Calculated properties

a free-standing (110) film of 10 cation layers cut from zinc blende (F-43m) ZnO (indexed on a 4.5 × 4.5 × 4.5 Å cell, 2×2 cell, with 6 H2O taken up on each face per 58 Å² cell) was studied in PBEsol on r2SCAN+rVV10 geometries (remark: not checked against measurements; sensitive to the arrangement of H), where its absolute value of the vacuum-level discontinuity across the film equals 0.01 eV.